We ran GGA-PBEsol on FGeSr in R-3m, rhombohedral (remark: doubtful) and found that its total (electronic + ionic) dielectric constant is 15.7.